Simulation summary

Compound & Case & Functional & Remark & Reactant-state energy measured from the neutral passivated site and a gas-phase H$_{2}$ molecule at infinite separation [eV] & Transition state (TS) energy with the non-interacting neutral passivated defect and H$_{2}$ gas molecule as the reference [eV] \\
\hline
a Ge dangling bond (backed by two Si and one Ge) near the interface of SiO2 on relaxed Si0.25Ge0.75(001) & 0.9 Å into the Si0.25Ge0.75 from interface 1, total charge 0, reaction: Ge-H + H′2 → Ge-H′ + HH′ & RPBE & one path at one site in one model; the same calculation in HSE06 missed its lab check & 0.19 & 3.14 \\